First-principles data

r2SCAN run on KVP2S7 (space group C2) finished: density-of-states mass of conduction electrons = 8.5 m₀, conduction band effective density of states N_c at room temperature = 6.2e+20 cm⁻³, energy separation to the next conduction band of the same spin = 1.02 eV, hole effective mass m_p* = 8.6 m₀, hole density-of-states effective mass = 5.5 m₀, N_v at room temperature = 3.3e+20 cm⁻³
r2SCAN run on Mg4KAsP2 (space group P4/mmm) finished: density-of-states mass of conduction electrons = 0.43 m₀, conduction band effective density of states N_c at room temperature = 7.1e+18 cm⁻³, energy difference between the first and second conduction bands = 1.31 eV, hole effective mass m_p* = 0.91 m₀, hole density-of-states effective mass = 2.7 m₀, N_v at room temperature = 1.1e+20 cm⁻³
r²SCAN+U run on IrNiSr2O6 (space group P1) finished: density-of-states mass of conduction electrons = 6.2 m₀, conduction band effective density of states N_c at room temperature = 3.9e+20 cm⁻³, energy separation to the next conduction band of the same spin = 0.21 eV, hole effective mass m_p* = 3.9 m₀, hole density-of-states effective mass = 9.0 m₀, N_v at room temperature = 6.8e+20 cm⁻³
r2SCAN run on NdNaCs2F6 (space group Fm-3m) finished: density-of-states mass of conduction electrons = 0.46 m₀, conduction band effective density of states N_c at room temperature = 7.9e+18 cm⁻³, energy difference between the first and second conduction bands = 0.58 eV, hole effective mass m_p* = 19 m₀, hole density-of-states effective mass = 45 m₀, N_v at room temperature = 7.5e+21 cm⁻³
r²SCAN+rVV10 run on NaHgOsO4 (space group Cmcm) finished: density-of-states mass of conduction electrons = 3.3 m₀, conduction band effective density of states N_c at room temperature = 1.5e+20 cm⁻³, energy separation to the next conduction band of the same spin = 0.03 eV, hole effective mass m_p* = 29 m₀, hole density-of-states effective mass = 15 m₀, N_v at room temperature = 1.5e+21 cm⁻³
r2SCAN run on Gd2Be2GeO7 (space group P-421m) finished: density-of-states mass of conduction electrons = 25 m₀, conduction band effective density of states N_c at room temperature = 3.1e+21 cm⁻³, energy separation to the next conduction band of the same spin = 0.00 eV, hole effective mass m_p* = 14 m₀, hole density-of-states effective mass = 12 m₀, N_v at room temperature = 1.1e+21 cm⁻³
r2SCAN run on TlLiNaSb (space group F-43m) finished: density-of-states mass of conduction electrons = 0.47 m₀, conduction band effective density of states N_c at room temperature = 8e+18 cm⁻³, energy difference between the first and second conduction bands = 0.38 eV, hole effective mass m_p* = 0.20 m₀, hole density-of-states effective mass = 0.67 m₀, N_v at room temperature = 1.4e+19 cm⁻³
r²SCAN+rVV10 run on Au2InAlTe4 (space group I-4) finished: density-of-states mass of conduction electrons = 0.033 m₀, conduction band effective density of states N_c at room temperature = 1.5e+17 cm⁻³, energy difference between the first and second conduction bands = 1.63 eV, hole effective mass m_p* = 0.44 m₀, hole density-of-states effective mass = 0.66 m₀, N_v at room temperature = 1.3e+19 cm⁻³
r²SCAN+rVV10 run on Cs2PbBr2F2 (space group I4/mmm) finished: density-of-states mass of conduction electrons = 1.2 m₀, conduction band effective density of states N_c at room temperature = 3.2e+19 cm⁻³, energy difference between the first and second conduction bands = 0.00 eV, hole effective mass m_p* = 1.0 m₀, hole density-of-states effective mass = 2.1 m₀, N_v at room temperature = 7.6e+19 cm⁻³
r²SCAN+rVV10 run on C12H16NiO2S8 (space group P-1) finished: density-of-states mass of conduction electrons = 4.0 m₀, conduction band effective density of states N_c at room temperature = 2e+20 cm⁻³, energy difference between the first and second conduction bands = 1.50 eV, hole effective mass m_p* = 2.2 m₀, hole density-of-states effective mass = 4.6 m₀, N_v at room temperature = 2.5e+20 cm⁻³
r²SCAN+rVV10 run on Tl2GeCl4 (space group I4/mmm) finished: density-of-states mass of conduction electrons = 1.4 m₀, conduction band effective density of states N_c at room temperature = 4e+19 cm⁻³, energy difference between the first and second conduction bands = 0.00 eV, hole effective mass m_p* = 0.18 m₀, hole density-of-states effective mass = 0.47 m₀, N_v at room temperature = 8.1e+18 cm⁻³
r2SCAN run on Ba3H2As4O14 (space group C2/c) finished: density-of-states mass of conduction electrons = 0.52 m₀, conduction band effective density of states N_c at room temperature = 9.3e+18 cm⁻³, energy difference between the first and second conduction bands = 0.60 eV, hole effective mass m_p* = 31 m₀, hole density-of-states effective mass = 18 m₀, N_v at room temperature = 1.9e+21 cm⁻³
r2SCAN run on Mo2ScO7F (space group P2/c) finished: density-of-states mass of conduction electrons = 3.0 m₀, conduction band effective density of states N_c at room temperature = 1.3e+20 cm⁻³, energy difference between the first and second conduction bands = 0.12 eV, hole effective mass m_p* = 2.2 m₀, hole density-of-states effective mass = 4.4 m₀, N_v at room temperature = 2.3e+20 cm⁻³
r2SCAN run on double perovskite RuLa2LiO6 finished: density-of-states mass of conduction electrons = 3.5 m₀, conduction band effective density of states N_c at room temperature = 1.6e+20 cm⁻³, energy separation to the next conduction band of the same spin = 0.10 eV, hole effective mass m_p* = 4.1 m₀, hole density-of-states effective mass = 4.6 m₀, N_v at room temperature = 2.5e+20 cm⁻³
r2SCAN run on GaNa3P2 (space group Ibam) finished: density-of-states mass of conduction electrons = 0.91 m₀, conduction band effective density of states N_c at room temperature = 2.2e+19 cm⁻³, energy difference between the first and second conduction bands = 1.26 eV, hole effective mass m_p* = 1.2 m₀, hole density-of-states effective mass = 2.6 m₀, N_v at room temperature = 1.1e+20 cm⁻³
r2SCAN run on PbCaLi2Cl6 (space group R3) finished: density-of-states mass of conduction electrons = 1.2 m₀, conduction band effective density of states N_c at room temperature = 3.3e+19 cm⁻³, energy difference between the first and second conduction bands = 0.81 eV, hole effective mass m_p* = 4.6 m₀, hole density-of-states effective mass = 14 m₀, N_v at room temperature = 1.3e+21 cm⁻³
r2SCAN run on Zn4Li3NaF12 (space group Im-3) finished: density-of-states mass of conduction electrons = 0.54 m₀, conduction band effective density of states N_c at room temperature = 1e+19 cm⁻³, energy difference between the first and second conduction bands = 4.44 eV, hole effective mass m_p* = 2.2 m₀, hole density-of-states effective mass = 6.6 m₀, N_v at room temperature = 4.2e+20 cm⁻³
r2SCAN run on YLi2AtO6 (space group R-3) finished: density-of-states mass of conduction electrons = 2.7 m₀, conduction band effective density of states N_c at room temperature = 1.1e+20 cm⁻³, energy difference between the first and second conduction bands = 4.99 eV, hole effective mass m_p* = 4.5 m₀, hole density-of-states effective mass = 10 m₀, N_v at room temperature = 8e+20 cm⁻³
r2SCAN run on AgCaSeF (space group P4/nmm) finished: density-of-states mass of conduction electrons = 0.31 m₀, conduction band effective density of states N_c at room temperature = 4.4e+18 cm⁻³, energy difference between the first and second conduction bands = 2.06 eV, hole effective mass m_p* = 0.94 m₀, hole density-of-states effective mass = 5.0 m₀, N_v at room temperature = 2.8e+20 cm⁻³
r²SCAN+rVV10 run on TiBeCs2S4 (space group Fddd) finished: density-of-states mass of conduction electrons = 2.0 m₀, conduction band effective density of states N_c at room temperature = 6.9e+19 cm⁻³, energy difference between the first and second conduction bands = 0.00 eV, hole effective mass m_p* = 1.5 m₀, hole density-of-states effective mass = 2.5 m₀, N_v at room temperature = 1e+20 cm⁻³
r²SCAN+rVV10 run on C30H44N2O4 (space group P-1) finished: density-of-states mass of conduction electrons = 9.9 m₀, conduction band effective density of states N_c at room temperature = 7.9e+20 cm⁻³, energy difference between the first and second conduction bands = 1.15 eV, hole effective mass m_p* = 1.8 m₀, hole density-of-states effective mass = 4.2 m₀, N_v at room temperature = 2.1e+20 cm⁻³
r2SCAN run on Mo2GdTlO8 (space group P-3m1) finished: density-of-states mass of conduction electrons = 2.9 m₀, conduction band effective density of states N_c at room temperature = 1.3e+20 cm⁻³, energy separation to the next conduction band of the same spin = 0.00 eV, energy of the opposite-spin conduction band minimum above the CBM = 0.12 eV, hole effective mass m_p* = 2.3 m₀, hole density-of-states effective mass = 2.1 m₀
r²SCAN+rVV10 run on GaC5NH5I3 (space group P-1) finished: density-of-states mass of conduction electrons = 9.8 m₀, conduction band effective density of states N_c at room temperature = 7.7e+20 cm⁻³, energy difference between the first and second conduction bands = 0.03 eV, hole effective mass m_p* = 7.7 m₀, hole density-of-states effective mass = 10 m₀, N_v at room temperature = 8.2e+20 cm⁻³
r²SCAN+rVV10 run on Ba2SrGa2As4 (space group C2/m) finished: density-of-states mass of conduction electrons = 0.72 m₀, conduction band effective density of states N_c at room temperature = 1.5e+19 cm⁻³, energy difference between the first and second conduction bands = 0.77 eV, hole effective mass m_p* = 0.57 m₀, hole density-of-states effective mass = 1.0 m₀, N_v at room temperature = 2.6e+19 cm⁻³